revPBE run on SrBi2Nb2O9 in Cmc21 (remark: the highest of several in any direction) finished: zone-centre longitudinal optic mode frequency = 831 1/cm